First-principles data

Calculations on SrAg₂Sn₂ [I4/mmm, No. 139] with r2SCAN yield a reflectance (450 nm) of 52 %, a reflectance (550 nm) of 43 %, a reflectance (633 nm) of 38 % and a reflectance (650 nm) of 37 %.